DFT results

We ran r2SCAN+rVV10 on bismuth selenide bromide (Pnma, no. 62) and found that its static dielectric constant is 32.
When Al2 C4 O6 (C2/m, no. 12) is calculated with r2SCAN+rVV10, the static dielectric constant is 5.
We ran r2SCAN+rVV10 on Zn2(NH2)F3 (P21/m) and found that its static dielectric constant is 7.
We ran DFT (r2SCAN) on Bi1 Nb2 O8 Sm1 (C2, no. 5) and found that its static dielectric constant is 36.
We ran DFT (r2SCAN) on La2ZnNiO6 (R-3) and found that its static dielectric constant is 26.
We ran DFT (r2SCAN) on Bi1 Cu1 O2 (P21/m, no. 11) and found that its static dielectric constant is 26.
We ran DFT (r2SCAN) on TbScS3 (Pnma) and found that its static dielectric constant is 20.
When caesium hexafluorohafnate (P-3m1, no. 164) is calculated with r2SCAN+rVV10, the static dielectric constant is 7.
We ran r2SCAN+rVV10 on Rb2 Sb2 Si1 (Ibam, no. 72) and found that its static dielectric constant is 10.
Experimentally, Sr2GaTaO6 (phase not stated) has a static permittivity of 27 (ceramic, microwave frequency). When strontium gallium tantalate (I4/m, no. 87) is calculated with DFT (r2SCAN), the static dielectric constant is 26.
We ran r2SCAN+rVV10 on ZrTaO3(BO3) (R3) and found that its static dielectric constant is 22.
As measured, Ba2 La1 O6 Ta1 (phase not stated) has a static permittivity of 37.1 (ceramic, microwave frequency). We ran hybrid DFT (HSE06) on Ba2 La1 O6 Ta1 (C2/m, no. 12) and found that its static dielectric constant is 41.
We ran r2SCAN+rVV10 on Hg3 O10 Se1 Te2 (P21, no. 4) and found that its static dielectric constant is 17.
We ran DFT (r2SCAN) on PbAl2S4 (Cccm) and found that its static dielectric constant is 36.
When Br1 F2 In1 (C2/m, no. 12) is calculated with r2SCAN+rVV10, the static dielectric constant is 5.
We ran r2SCAN+rVV10 on Pb1 S2 Sn1 (Pmc21, no. 26) and found that its static dielectric constant is 34.